Calculations on the reaction O-H* + GeBr4 → O-GeBr3* + HBr (first ligand exchange) on hydroxylated α-Al<sub>2</sub>O<sub>3</sub>(0001) surface with 15.3 nm⁻² of bridging OH (simulation box cross-sectional area: 1.37 nm2) with r2SCAN+rVV10 yield a length of the newly formed Ge–O bond in the product of 1.72 Å.